Compound  Case  Theory  Remark  Result
reaction CH3C(C)O* + O* → CH2C(C)O* + OH* on the Ru(10-15) surface  -  harmonic transition-state theory on rev-vdW-DF2  this method missed its lab check on barriers  log10(k_f/s⁻¹) at 200 °C, per site at unit coverages 0.1; log10(k_f/s⁻¹) at 300 °C, per site at unit coverages 2.3; log10(k_f/s⁻¹) at 400 °C, per site at unit coverages 3.8; log10 of the site-normalized backward rate constant in s⁻¹ at unit coverages, 300 °C 2.7
the reaction Rh(EtCp)(chd)* + O* → Rh(cyclo[C(CHCH3)CHCHCHCH])(chd)* + OH* on Rh(211)  chd: 1,3-cyclohexadiene  harmonic transition-state theory on RPBE//rev-vdW-DF2  -  log10(k_f/s⁻¹) at 200 °C, per site at unit coverages -8.2; log10(k_f/s⁻¹) at 300 °C, per site at unit coverages -4.4; log10(k_f/s⁻¹) at 400 °C, per site at unit coverages -1.7; log10 of the site-normalized backward rate constant in s⁻¹ at unit coverages, 300 °C -15.9
Br-transfer step from adsorbed BBr3 to the Mo(110) surface, BBr3* → BBr2* + Br*  -  harmonic transition-state theory on rev-vdW-DF2  this method missed its lab check on barriers; the saddle is mainly another motion than the bond's breaking; a reactant or product has no intact minimum  decadic logarithm of the forward rate coefficient in s⁻¹ at 200 °C 11.8; decadic logarithm of the forward rate coefficient in s⁻¹ at 300 °C 11.9; decadic logarithm of the forward rate coefficient in s⁻¹ at 400 °C 12.0; log10 of the reactive sticking coefficient at 300 °C 0.0
reaction CHCHCHCHC* → CHCHCHC* + CH* on Ru/Si-terminated CsCl-type RuSi(110)  -  harmonic transition-state theory on r2SCAN+rVV10//rev-vdW-DF2  the same calculation in rev-vdW-DF2 missed its lab check on barriers; the surface itself rearranges  decadic logarithm of the forward rate coefficient in s⁻¹ at 200 °C 0.2; decadic logarithm of the forward rate coefficient in s⁻¹ at 300 °C 2.4; decadic logarithm of the forward rate coefficient in s⁻¹ at 400 °C 3.9
reaction TiI* → Ti* + I* on Si-terminated C54-TiSi2(111) precovered with 8.8 Si per nm²  supercell area of 1.36 nm²  harmonic transition-state theory on optB88-vdW//rev-vdW-DF2  the same calculation in rev-vdW-DF2 missed its lab check on clean surfaces' barriers; no saddle was found on the path  decadic logarithm of the forward rate coefficient in s⁻¹ at 200 °C 3.2; decadic logarithm of the forward rate coefficient in s⁻¹ at 300 °C 5.0; decadic logarithm of the forward rate coefficient in s⁻¹ at 400 °C 6.2; log10 of the site-normalized backward rate constant in s⁻¹ at unit coverages, 300 °C 12.1
reaction Co(tmeda)Cl2* + SiH3* → Co(tmeda)Cl* + SiH3Cl* on Si-terminated CoSi2(111)  tmeda: tetramethylethylenediamine  harmonic transition-state theory on r2SCAN+rVV10//rev-vdW-DF2  the same calculation in rev-vdW-DF2 missed its lab check on barriers; only an estimate, as no saddle converged  log10(k_f/s⁻¹) at 200 °C, per site at unit coverages 6.3; log10(k_f/s⁻¹) at 300 °C, per site at unit coverages 7.4; log10(k_f/s⁻¹) at 400 °C, per site at unit coverages 8.2; log10 of the site-normalized backward rate constant in s⁻¹ at unit coverages, 300 °C 13.1
reaction of adsorbed NH3 with adsorbed F to give adsorbed NH2 and HF on silicon-terminated IrSi(011) (lattice constants b < a < c)  -  harmonic transition-state theory on r2SCAN+rVV10//rev-vdW-DF2  the same calculation in rev-vdW-DF2 missed its lab check on barriers; no saddle was found on the path  log10(k_f/s⁻¹) at 200 °C, per site at unit coverages -5.1; log10(k_f/s⁻¹) at 300 °C, per site at unit coverages -2.0; log10(k_f/s⁻¹) at 400 °C, per site at unit coverages 0.2
MoI_ad → Mo_ad + I_ad on MoSi2(10-11) (hexagonal, Si termination)  -  harmonic transition-state theory on r2SCAN+rVV10//rev-vdW-DF2  the same calculation in rev-vdW-DF2 missed its lab check on barriers; the surface itself rearranges; the saddle is mainly another motion than the bond's breaking  decadic logarithm of the forward rate coefficient in s⁻¹ at 200 °C 0.7; decadic logarithm of the forward rate coefficient in s⁻¹ at 300 °C 2.7; decadic logarithm of the forward rate coefficient in s⁻¹ at 400 °C 4.2; log10 of the site-normalized backward rate constant in s⁻¹ at unit coverages, 300 °C 9.8
O-transfer step from adsorbed CCCHCO to the Cu(111) surface, CCCHCO* → CCHCC* + O*  -  harmonic transition-state theory on r2SCAN+rVV10//rev-vdW-DF2  the same calculation in rev-vdW-DF2 missed its lab check on barriers  decadic logarithm of the forward rate coefficient in s⁻¹ at 200 °C -8.0; decadic logarithm of the forward rate coefficient in s⁻¹ at 300 °C -4.4; decadic logarithm of the forward rate coefficient in s⁻¹ at 400 °C -1.9; log10 of the site-normalized backward rate constant in s⁻¹ at unit coverages, 300 °C 3.7
N-transfer step from adsorbed NHN to the Ir(211) surface, NHN* → NH* + N*  -  harmonic transition-state theory on r2SCAN+rVV10//rev-vdW-DF2  the same calculation in rev-vdW-DF2 missed its lab check on barriers  decadic logarithm of the forward rate coefficient in s⁻¹ at 200 °C 7.0; decadic logarithm of the forward rate coefficient in s⁻¹ at 300 °C 7.9; decadic logarithm of the forward rate coefficient in s⁻¹ at 400 °C 8.6; log10 of the site-normalized backward rate constant in s⁻¹ at unit coverages, 300 °C -3.6
reaction Nb(Cp)* → Nb(cyclo[CCHCHCHCH])* + H* on Si-terminated NbSi2(10-12)  -  harmonic transition-state theory on optB88-vdW//rev-vdW-DF2  the same calculation in rev-vdW-DF2 missed its lab check on barriers; the barrier may be too low, as DFT didn't follow the whole path  decadic logarithm of the forward rate coefficient in s⁻¹ at 200 °C -3.7; decadic logarithm of the forward rate coefficient in s⁻¹ at 300 °C -0.9; decadic logarithm of the forward rate coefficient in s⁻¹ at 400 °C 1.1; log10 of the site-normalized backward rate constant in s⁻¹ at unit coverages, 300 °C 0.8
reaction of adsorbed PtCl2 with adsorbed H to give adsorbed PtCl and HCl on silicon-terminated PtSi(011) (lattice constants b < a < c)  -  harmonic transition-state theory on optB88-vdW//rev-vdW-DF2  the same calculation in rev-vdW-DF2 missed its lab check on barriers; the saddle is only one stage's, and another may be higher; DFT didn't follow the whole path  log10(k_f/s⁻¹) at 200 °C, per site at unit coverages -2.4; log10(k_f/s⁻¹) at 300 °C, per site at unit coverages 0.4; log10(k_f/s⁻¹) at 400 °C, per site at unit coverages 2.4; log10 of the site-normalized backward rate constant in s⁻¹ at unit coverages, 300 °C 10.5